DFT results

Rb$_2$LiHoF$_6$ (space group Fm-3m)
functional: HSE06
largest on-site spin moment: 3.927 μB

CsK$_2$MnS$_4$ (space group I-42m)
functional: PBEsol
largest on-site spin moment: 1.634 μB

CsNiO$_2$ (space group Cmcm), spins alternating (010) planes
functional: PBEsol+SOC
largest on-site spin moment: 0.603 μB
largest single-atom μ$_{orb}$ (magnitude): 0.065 μB

CoCrRhSe4 (space group Cm), spins up-up-down
functional: LDA (VWN)
largest on-site spin moment: 2.170 μB
magnetic energy difference ΔE vs. the FM-start calculation: 2.129 meV per Cr atom

C$_{16}$H$_{24}$I$_4$CuN$_2$ (space group C2)
functional: TPSSh
largest on-site spin moment: 0.370 μB

FrCrTe2 (francium chromium telluride) (space group R-3m)
functional: DD-r2SCANH
largest on-site spin moment: 3.498 μB

Mg$_2$ZrMnN$_4$ (space group P2/m), on the lattice of Mg2ZrTiN4
functional: LAK
largest on-site spin moment: 3.077 μB

FeSbO$_4$ (space group I4$_1$md), -1.2% biaxial strain in the (001) plane
functional: HSE03
remark: doubtful: the result may have an error that comes from the set-up or the analysis
largest on-site spin moment: 4.147 μB

Cu$_2$FeGeSe$_4$ (space group Pmn2$_1$)
functional: HSE06
remark: not the ground state
largest on-site spin moment: 3.509 μB

TiCo (space group Pm-3m), -3.6% uniaxial strain along [111]
functional: LDA (VWN)
remark: doubtful
largest on-site spin moment: 0.000 μB

SrVS$_3$ (space group Cmc2$_1$)
functional: HSE06
largest on-site spin moment: 1.207 μB

Cs$_2$NaMnH$_6$ (space group P-3m1), +3% biaxial strain in the (0001) plane, other dimensions held
functional: AM05
largest on-site spin moment: 1.598 μB
strain energy: 3.101 meV atom⁻¹
average in-plane normal stress (+ tensile, − compressive): 0.806 GPa